Calculated properties

Task: estimate the rev-vdW-DF2 result for the aluminum acetylacetonate species Al(acac)(CH3) on Ru(10-11) (acac: acetylacetonate).
Answer: d(Al_ads–Ru_surf), shortest 2.54 Å, d(C_ads–Ru_surf), shortest 2.13 Å, d(O_ads–Ru_surf), shortest 2.16 Å, d_Al–C of the adsorbed species 1.96 Å, longest intra-adsorbate C-C bond length 1.51 Å and d_Al–O of the adsorbed species 1.84 Å